| Compound | Space group | Theory | Remark | Result |
|---|---|---|---|---|
| NbRh2 | Pnma | DFT-PBE | - | V/N 15 Å³ per atom |
| SrCeN$_{2}$ | R$\bar{3}$m | r2SCAN, with faces that PET-OMat relaxed and DFT didn't | - | formation energy of a 5 nm nanoparticle (slabs relaxed with an MLIP only) -1.309 eV/atom |
| BiSbBr$_{6}$ | R3 | optB86b-vdW | - | enthalpy of formation -0.7 eV/atom |
| DyCoGe$_{3}$ | I4mm | DFT (r2SCAN) | 4f levels left out | theoretical bandgap 0.0 eV |
| K$_{2}$H$_{2}$TeO$_{5}$ | P$\bar{1}$ | DFT (r2SCAN) | - | crystallographic density D$_{x}$ 3.42 g/cm3; ΔE vs. competing phases 4 meV atom⁻¹; cohesive energy 3.69 eV/atom |
| CsPt2 | P6/mmm | DFT-PBE | - | total magnetic moment per atom 0.3 μB/atom |
| BaBr2·2H2O | I4mm | DFT (r2SCAN) | - | V/N 18 Å³ per atom |
| BaPd2Si | Pmmn | DFT (r2SCAN) | - | enthalpy of formation -0.7 eV/atom |
| SrBi$_{2}$O$_{6}$ | P$\bar{3}$1m | r2SCAN, with faces that PET-OMat relaxed and DFT didn't | - | formation energy of a 5 nm nanoparticle (slabs relaxed with an MLIP only) -1.409 eV/atom |
| ErV$_{2}$Ga$_{4}$ | I4/mmm | DFT (r2SCAN) | 4f moments left out | total magnetic moment per atom 0.0 μB/atom |
| MgZn$_{2}$N$_{2}$ | Pmma | DFT (r2SCAN) | - | crystallographic density D$_{x}$ 5.15 g/cm3; cohesive energy 3.15 eV/atom |
| Ca$_{2}$PCl | C2/c | r2SCAN+rVV10 | - | total magnetic moment per atom 0.0 μB/atom |